Within LAK on r²SCAN geometries, an O atom (bonded to 1 In, 1 Ga and 1 Zn; 3.33 Å from the defect) at interstitial H (charge -1; as H on metal; nearest metals Ga at 1.6 Å, Zn at 3.1 Å, Zn at 3.2 Å, Ga at 3.2 Å and Zn at 3.3 Å) in low-density a-InGaZnO4 (ρ = 5.24 g/cm³) (remark: such values missed their lab check; a learned potential made the glass; usually not the lowest form at this charge) is found to have a quadrupole coupling C_Q of ¹⁷O of 4.02 MHz.